Calculated properties

Compound, Symmetry, Case, Theory, Remark, Result
SrHg, Pm-3m, r2SCAN structure, r2SCAN with spin–orbit coupling + Boltzmann transport with a constant mean free path, not checked against measurements, transverse orbital magnetoresistance Δρ/ρ at Bλ = 100 T nm (averaged over three axes) 0.86 %; transverse orbital magnetoresistance Δρ/ρ at Bλ = 1000 T nm (averaged over three axes) 29 %; orbital Δρ∥/ρ0 averaged over three axes at Bℓ = 100 T·nm 0.18 %; orbital Δρ∥/ρ0 averaged over three axes at Bℓ = 1000 T·nm 4.2 %
clean Ru(0001), -, "reaction RuO4 → RuO3* + O* at a full inhibitor layer of ethanethiol (bound by EtSH → C2H5S* + ½ H2; 6.3 per nm²), less one molecule per cell,, 1.57 nm² supercell, gas pressure 10 Pa", transition-state theory on optB88-vdW//r2SCAN+rVV10, "not checked against measurements; an unconfirmed saddle; its electronic state is in doubt; the inhibitors move aside, over an unknown barrier; with estimated vibrations", "Ea(from adsorbed state, 250 °C) in the Arrhenius rate law 0.41 eV; lg(k/s⁻¹) for the reaction starting from the adsorbed state, 250 °C 9.3"